compound  space group  case  method  remark  result
α-PbO2-type TiO2 with 4 Ta for Ti and 1 Ti vacancy in 12 formula units  -  energetically preferred among sampled configurations, mechanically free  DFT-LDA  the same calculation in r2SCAN+rVV10 missed its lab check; the rutile cell can't hold a distortion that may lower it; these methods wrongly put other TiO2 phases below rutile; the α-PbO2-type cell's phonons weren't tested  energy difference ΔE relative to the rutile structure -31.8 meV per formula unit
CoCl₂⁻ + C₂H₄⁺ ion-pair channel of gas-phase CoCl₂(C₂H₄) under electron impact  -  -  r2SCAN-D4//ωB97X-D3(BJ)  not checked against measurements  thermodynamic threshold (T = 0 K) 8.31 eV
In-Ga-Zn oxide (amorphous, 4:2:3 metal atomic ratio)  -  Zn atom (bonded to 4 O; 2.72 Å from the defect) at an O vacancy holding one H (charge -1; as H on metal; the missing O was bonded to 3 In; nearest metals In at 1.4 Å, In at 2.1 Å, In at 2.3 Å, Zn at 2.9 Å and Zn at 3.3 Å)  HSE06 on r2SCAN geometries  such values missed their lab check; a learned potential made the glass; it may ionize in a larger cell; metals trap two of the electrons, and in HSE06 such forms are almost never as stable as charge +1  electric quadrupole interaction constant C_Q(⁶⁷Zn) -18.8 MHz
a-InGaZnO₄ obtained at a quenching rate of 3 K ps⁻¹  -  O vacancy (charge +1; the missing O was bonded to 3 In; nearest metals In at 2.1 Å, In at 2.2 Å, In at 2.3 Å, Zn at 2.9 Å and Ga at 3.4 Å)  r2SCAN meta-GGA  not checked against measurements; a learned potential made the glass; this form is never the stable one in HSE06  In, Ga and H hyperfine-induced ESR width (SD of the full spectrum about its centre) 278.7 mT; second-moment width √M2 of the full In, Ga and H ESR hyperfine envelope omitting the nucleus with the largest share of M2 78.4 mT; normalized participation ratio of the spin density (~170-atom cell) 0.069
aqueous cleavage of the Si-O bond of Si(OH)3-OB(OH)3⁻ (a cluster model of borosilicate glass) by HF with H3O⁺  -  3 extra explicit H2O, [preassociated etchant] = 1 M, associative mechanism  LC-ωPBE-D3(BJ)/SMD//B3LYP-D4  this method missed its lab check  Gibbs free energy barrier at 25 °C (largest rise from the reactants or any preceding minimum) 51.0 kJ mol⁻¹; log10 of the pseudo-first-order Eyring rate constant per bond in s⁻¹ at 25 °C and 1 mol/L preassociated etchant 3.9
one adsorbed Ta atom on an Ru(0001) substrate  -  -  DFT (PBEsol)  the same calculation in r2SCAN+rVV10 missed its lab check on barriers  lowest hopping diffusion barrier 0.535 eV
clean (2 × 1) Si(001) surface  -  band of the antisymmetric deformation of SiH3 bonded to C (mixed with the umbrella of SiH3 bonded to C; 2 modes per cell) at the reacting site after the step SiH4(g) → SiH3* + H* (at the two atoms of one dimer (bare Si and bare C)), 2.4 nm² surface cell  rev-vdW-DF2  not checked against measurements; the product may have lower forms  IR intensity per cell with the field normal to the surface 0.0 km/mol
amorphous In-Ga-Zn oxide (In:Ga:Zn = 5:1:3)  -  In atom (neighbours O at 2.13, 2.18, 2.19, 2.20 and 2.60 Å; nearest metal Zn at 3.06 Å; 2.04 Å from the defect) with the most spin in its sphere at an O vacancy holding one H (charge 0; as H on metal; the missing O was bonded to 2 In, 1 Ga and 1 Zn; nearest metals In at 2.0 Å, In at 2.0 Å, In at 2.6 Å, In at 3.3 Å and Ga at 3.5 Å)  LAK on r2SCAN geometries  a learned potential made the glass; the structure isn't a minimum in HSE06; it may ionize in a larger cell; this form is never the stable one in HSE06  s-projected atomic spin population (PAW sphere) 0.098 electrons; l = 1 projected spin population in the atom's PAW augmentation sphere 0.050 electrons; spin-up minus spin-down d occupation in the atom's PAW sphere 0.005 electrons
bixbyite In₂O₃  Ia3̄  La replacing In, In(C2) site, q = 0  r2SCAN + T-matrix and Boltzmann transport  this method missed its lab check  defect concentration for a 10% reduction in lattice thermal conductivity at 300 K 7.4e+19 cm⁻³
a-Al₂O₃ (7.2 OH/nm²)  -  reaction PH2(tBu) → C4H10P* + H* (by P-H scission, with the H going to the surface's O; PH2(tBu) = (tert-butyl)phosphine), 1.11 nm² slab cell, gas phase at 10 Pa  transition-state theory on r2SCAN+rVV10  this method missed its lab check on sticking probabilities; a lower path may exist; one patch of a glass that a learned potential made; the slab has a lower form  Arrhenius Ea of the reaction from the adsorbed state at 250 °C 1.67 eV; log10(ν / s⁻¹) of the reaction out of the adsorbed state at 250 °C 13.1; log10 of the forward rate constant from the adsorbed state (s⁻¹) at 250 °C -2.9; log10 kr (reverse reaction, kr in s⁻¹) at 250 °C 9.0; base-10 logarithm of the per-site forward rate in s⁻¹ at 250 °C, assuming no reverse reaction -7.9
an O vacancy in amorphous In-Ga-Zn oxide (In:Ga:Zn = 1:2:1)  -  mean over samples  DD-PBE0 + transition-state theory with r2SCAN prefactors  a learned potential made the glass; not checked against measurements  log10 of the defect diffusion coefficient in cm²/s at 100 °C, with the Fermi level at the CBM and trapping at charge 0 -31.8; log10 of the defect diffusion coefficient in cm²/s at 200 °C, with the Fermi level at the CBM and trapping at charge 0 -25.2; log10 of the defect diffusion coefficient in cm²/s at 300 °C, with the Fermi level at the CBM and trapping at charge 0 -20.9; log10 of the defect diffusion coefficient in cm²/s at 400 °C, with the Fermi level at the CBM and trapping at charge 0 -17.9
product complex of the gas-phase ligand exchange Ru(Me-amd)2(CO)2 + AlH3 → RuH(Me-amd)(CO)2 + AlH2(Me-amd)  -  singlet; Me-amd: N,N'-dimethylacetamidinate  ωB97X-D3(BJ)  -  r(Al–N) for the bond made in the reaction 1.95 Å; MBO of the Al–N bond that forms in the reaction 0.59
4-layer stack of BN in Ab Ba Ab Ba stacking  -  registry given bottom first, anions in caps  r2SCAN+rVV10  -  a (fixed at the monolayer value) 2.498 Å
amorphous In-Ga oxide (In:Ga = 1:1)  -  O atom (neighbours Ga at 1.93 Å (which has 3 O), Ga at 1.93 Å (6 O), In at 2.19 Å (6 O); 3.29 Å from the defect) at an O vacancy holding one H (charge -1; as H on metal; the missing O was bonded to 3 In and 1 Ga; nearest metals Ga at 1.7 Å, In at 1.8 Å, In at 2.5 Å, Ga at 3.6 Å and Ga at 3.7 Å)  r2SCAN ΔSCF  not checked against measurements; a learned potential made the glass; metals trap two of the electrons, and in HSE06 such forms are almost never as stable as charge +1; without the cell's charged background, about 0.2 eV higher per unit of positive charge  O 1s core-level binding energy shift relative to the O average in the defect-free film -0.65 eV
nitrogen-doped Hf₀.₅Zr₀.₅O₂, monoclinic P21/c polymorph, 6.25% anion-site substitution, 3.12% of O sites vacant as compensation  -  fully relaxed, single Hf₁₆Zr₁₆O₅₈N₄ SQS  DFT (PBEsol)  not checked against measurements  theoretical band-gap energy (counting any defect levels) 3.12 eV
gas-phase dissociation NHSiMe3⁻ → SiMe3 + NH⁻  -  parent molecule: trimethylsilylaminyl radical  ωB97M-V//ωB97X-D3(BJ)  not checked against measurements  dissociation energy (T = 0 K) 5.49 eV